DFT results

We ran GFN1-xTB (tight binding) on a neutral vacancy on the Ge sublattice ($\mathrm{V_{Ge}}$) (next to 4 Ge) in Ge$_3$Si$_2$ (space group I4$_1$/amd, no. 141) (supercell of 30 atoms) and found that its computed energy gap between occupied and unoccupied states is 0.000 eV.